DFT results

LAK on r2SCAN geometries gives an In atom (neighbours O at 2.12, 2.13, 2.18 and 2.32 Å; nearest metal Ga at 2.97 Å; 1.69 Å from the defect) with the most spin in its sphere at an O vacancy with one H 3.1 Å away (charge 0; as H on metal; the missing O was bonded to 1 In, 1 Ga and 1 Zn; the metals nearest to the vacant site are In at 1.7 Å, Zn at 2.2 Å, Zn at 3.2 Å, In at 3.4 Å and Ga at 3.4 Å) in amorphous InGaZnO4 of low density (4.75 g/cm³) (remark: not checked against measurements; a learned potential made the glass; the isotropic part lacks core polarization; this form is never the stable one in HSE06) an isotropic hyperfine interaction with the indium-115 nucleus of 5640 MHz, a ¹¹⁵In HFCC (smallest-magnitude principal component) of 5537 MHz, a principal value of A(¹¹⁵In) with the second-largest magnitude of 5543 MHz and a principal hyperfine parameter Aii of ¹¹⁵In (largest in magnitude) of 5839 MHz.